Computed values

compound & space group & case & method & remark & formation enthalpy [eV] \\
\hline
Mg₃ScZn₈ & P3m1, trigonal & neutral Mg-on-Zn antisite defect (site 2 of 4), relative to the pure elements, supercell of 36 atoms & MS1 & doubtful: it includes the strain energy of another functional's geometry & 0.72 \\
Sc₆Ru₅Ge & Immm, orthorhombic & neutral Sc-on-Ru antisite defect (site 2 of 3), relative to the pure elements, supercell of 24 atoms & r²SCAN & - & 1.63 \\
Pt₃Ag & P6̄m2, hexagonal & neutral N interstitial, supercell of 36 atoms, under platinum-rich conditions & GGA-PBEsol & - & 2.72 \\
ordered Cd₀.₈₇₅Zn₀.₁₂₅Se₀.₁₂₅Te₀.₈₇₅ & R3m, rhombohedral & neutral Te-on-Cd antisite defect (site 3 of 7), relative to the pure elements, supercell of 48 atoms & rev-vdW-DF2 & doubtful: it includes the strain energy of another functional's geometry & 2.20 \\
YRh3Cu2 & P6/mmm & neutral Cu-on-Rh antisite, 36-atom cell, from the pure elements & r²SCAN & - & -0.10 \\
Y₂PtSi & Amm2, orthorhombic & neutral vacant Si site, relative to the pure elements, supercell of 24 atoms & GGA-PBEsol & - & 1.93 \\
YNi₄Ga₆ & P6̄m2, hexagonal & neutral Ni-on-Ga antisite defect (12-fold site), relative to the pure elements, supercell of 33 atoms & r2SCAN+rVV10 & - & 0.64 \\
Ga₅As₃Te₃ & Pmm2, orthorhombic & neutral vacant Ga site (next to 3 As and 1 Te), relative to the pure elements, supercell of 66 atoms & r²SCAN & - & 2.24 \\
MgNiIn₅ & P4/mmm, tetragonal & neutral vacant Mg site, relative to the pure elements, supercell of 28 atoms & HSE & doubtful: it includes the strain energy of another functional's geometry & 0.11 \\
MgZrRhZn & F4̄3m, cubic & neutral Rh-on-Zr antisite defect, relative to the pure elements, supercell of 32 atoms & GGA-PBEsol & - & 0.65 \\
ZrCuSiP & P4/nmm, tetragonal & neutral vacant Si site, relative to the pure elements, supercell of 32 atoms & DFT-LDA & doubtful: it includes the strain energy of another functional's geometry & 2.24 \\
ScBi3O6 & P21/c & neutral Bi vacancy (6-fold site), 40-atom cell, from the pure elements & GGA-PBEsol & - & 3.49 \\
RbKMgH₄ & I4mm, tetragonal & neutral K self-interstitial, relative to the pure elements, supercell of 63 atoms & GAM & - & 3.30 \\
TaVMoC₂ & R3m, rhombohedral & neutral Mo-on-vanadium antisite defect, relative to the pure elements, supercell of 35 atoms & GGA-PBEsol & - & 1.18 \\
Pt₂Ge & I4/mmm, tetragonal & neutral vacant Pt site, supercell of 24 atoms, under germanium-rich conditions & GGA-PBEsol & - & 0.63 \\
Pt4AuCu & P4/mmm & neutral Cu vacancy, 24-atom cell, from the pure elements & r²SCAN & - & 1.52 \\
ScCu₅ & F4̄3m, cubic & neutral vacant Sc site, supercell of 48 atoms, under copper-rich conditions & rev-vdW-DF2 & doubtful: it includes the strain energy of another functional's geometry & 2.27 \\
Zr₄GaSi & I422, tetragonal & neutral vacant Si site, relative to the pure elements, supercell of 24 atoms & GGA-PBEsol & - & 3.77 \\
Ga₃Al₄As₆Sb & Imm2, orthorhombic & neutral Ga-on-Al antisite defect (site 1 of 4), relative to the pure elements, supercell of 28 atoms & SevenNet-0 (machine-learned potential) & - & 0.28 \\
BaSr8As6 & R-3 & neutral Ba-on-Sr antisite (12-fold site), 30-atom cell, from the pure elements & r²SCAN & doubtful: it includes the strain energy of another functional's geometry & 0.04 \\
HgZn2S3 & R3 & neutral Zn vacancy (site 2 of 2), 24-atom cell, from the pure elements & MS1 & doubtful: it includes the strain energy of another functional's geometry & 3.74 \\
Mg₇Sc & Fm3̄m, cubic & neutral Mg self-interstitial, supercell of 64 atoms, under scandium-rich conditions & MACE-MPA-0 (machine-learned potential) & - & 1.59 \\
YZrZn₄ & F4̄3m, cubic & neutral vacant Y site, relative to the pure elements, supercell of 24 atoms & DFT-LDA & doubtful: it includes the strain energy of another functional's geometry & 2.32 \\
CoPtNi₆ & P4/mmm, tetragonal & neutral Pt-on-Co antisite defect, relative to the pure elements, supercell of 32 atoms & SOGGA & doubtful: it includes the strain energy of another functional's geometry & -0.29 \\